## MgHfB$_4$ (Pmmm)
SevenNet-0 (machine-learned potential) results
lowest Γ-point phonon frequency excluding acoustic modes (imaginary reported as negative): 145.1 cm-1

## CdI$_2$, 2D sheet
DFT-PBEsol results
lowest Γ-point phonon frequency excluding acoustic modes (imaginary reported as negative): 51.58 cm-1

## GeS, 2D sheet
rSCAN results
remark: doubtful: it relaxed to a cell whose proportions differ from the given one's by over 8%
lowest Γ-point phonon frequency excluding acoustic modes (imaginary reported as negative): 99.51 cm-1

## HfTiNbN$_3$ (Imm2)
PET-MAD-S 1.6 (machine-learned potential) results
lowest Γ-point phonon frequency excluding acoustic modes (imaginary reported as negative): -56.75 cm-1